Compound; Space group; Theory; Result
MgTi2FeIr2Al2; P-4m2, #115; DFT-r2SCAN; mean Fe spin magnetic moment including the spin polarization it induces 1.86 μB
Ba4LaZr3O12; Im-3m, #229; DFT-HSE06; theoretical energy gap for one spin direction 5.13 eV
C7H2NBr3; P21/m, #11; r2SCAN+rVV10; "hole effective mass along a direction 8° from [10−1] 1.5 m₀; effective hole mass along a direction tilted 20° from the normal to the b–c plane 2.9 m₀; hole effective mass along b 4.7 m₀"
BaSrSn; Pnma, #62; DFT-r2SCAN; energy offset between the first and second valence bands 0.29 eV